Computed values

| Compound | Space group | System | Method | Density of states within about 0.4 eV of the Fermi energy [states/eV per atom] |
|---|---|---|---|---|
| niobium tungsten selenide (NbWSe4) | P-6m2 | - | optB88-vdW | 0.414 |
| SnSi2Ge3 | P3m1 | Al-for-Sn substitution, 1 in 4 | DFT-LDA | 0.116 |
| aluminum hafnium zirconium carbide (Al4HfZrC5) | Cm | - | DFT (PBE) | 0.157 |
| Si3CGe2 | Cm | As-for-C substitution (site 2 of 2), 1 in 6 | r2SCAN meta-GGA | 0.089 |